At the r2SCAN+rVV10 level, tetragonal (P42/nmc) Hf0.5Zr0.5O2 with Cd on 9.38% of the cation sites and compensating vacancies on 4.69% of the O sites (stress-free, one quasi-random Zr15Hf14Cd3O61 cell) (remark: the tetragonal cell is distorted, and is tetragonal only on average) shows an average Bader charge of Cd of 1.35 e, an average Bader charge of Hf of 2.73 e, an average Bader charge of Zr of 2.69 e and an average Bader charge of O of -1.35 e.
At the DFT (r2SCAN) level, a random zinc-blende Cd0.75Zn0.25Te alloy shows an average Bader charge of Cd of 0.61 e, an average Bader charge of Zn of 0.62 e and an average Bader charge of Te of -0.62 e.
According to r2SCAN+rVV10, Cd-doped monoclinic HfO2 (P21/c) with Cd on 6.25% of cation sites and charge-compensating vacancies on 3.12% of O sites (stress-free, one quasi-random Hf30Cd2O62 cell) has an average Bader charge of Cd of 1.32 e, an average Bader charge of Hf of 2.72 e and an average Bader charge of O of -1.36 e.